Calculated properties

compound & case & functional & remark & parent bulk phase energy with the monoclinic (P21/c) bulk set to zero [meV per cation] \\
\hline
isolated HfO2(111) slab of 3 cation planes constructed from the rhombohedral R3 phase & indexed on a 5.1 × 5.1 × 5.1 Å cell, bare, faces named by its polarization as cut & one-shot HSE06 on r2SCAN+rVV10 orbitals and geometries & not checked against measurements & 211.0 \\
free-standing (111) slab of nonpolar orthorhombic (Pbcn) ZrO2 with 5 cation layers & indexed on a 5.0 × 5.6 × 5.2 Å cell, bare & LDA on r2SCAN+rVV10 geometries & not checked against measurements & 198.1 \\